According to r2SCAN+rVV10, a Pd (001)/TiO2-terminated SrTiO3 (001) stack (remark: this method failed a lab check: a work of adhesion's change between two substrates) has an interface separation energy of 1.51 J m⁻², an effective work of adhesion min(W_sep, 2γ_metal) of 1.51 J m⁻² and a contact angle θ of 106 °.

According to HSE06 + spin-orbit coupling, Al0.5625Ga0.4375N/In0.125Al0.875N on Al0.5Ga0.5N(10−10) (remark: this method failed a lab check: barrier for holes) has a hole barrier from Al0.5625Ga0.4375N into In0.125Al0.875N of 0.063 eV.

According to r2SCAN+rVV10, MoGe2 (001) on Cu2CdGeS4 (110) has a d_min (film–substrate) of 2.37 Å and an interfacial dipole of -0.63 eV.

At the r2SCAN+rVV10 with HSE06 band edges level, monolayer ZrSe2 on Ti(11-20) (remark: the sheet didn't stay whole; this method failed a lab check: a barrier's change between two contacts, against spectra) shows a Schottky barrier Φn of 0.658 eV and a Schottky barrier Φp of 0.385 eV.

At the r2SCAN with HSE06 band edges level, a film of CaPb on HfO2 (remark: a learned potential made the glass; doubtful) shows a Schottky barrier Φp of 4.57 eV.

At the HSE level, hydrogen in an interstitial site at the Si(001)/C49-TiSi2(010) interface (1.69×10¹⁴ per cm²) (remark: another sort of site lies lower; an idealized interface; the same calculation in r2SCAN failed its lab check) shows an n-type SBH of 0.58 eV and a ΦBp of 0.57 eV.

At the r2SCAN+rVV10 with HSE06 band edges level, BaB2Se6 (001) on a Pb2O3 (100) substrate shows a hole barrier from BaB2Se6 into Pb2O3 of 0.04 eV and an electron barrier from Pb2O3 into BaB2Se6 of 0.64 eV.

At the a dielectric-dependent hybrid + spin-orbit coupling level, the junction between PbTiO3 and NaSb0.75Nb0.25O3, strained to NaSb0.75Nb0.25O3 (001) shows a hole barrier from PbTiO3 into NaSb0.75Nb0.25O3 of 2.103 eV, a theoretical energy gap of PbTiO3 of 2.259 eV and a theoretical energy gap of NaSb0.75Nb0.25O3 of 4.667 eV.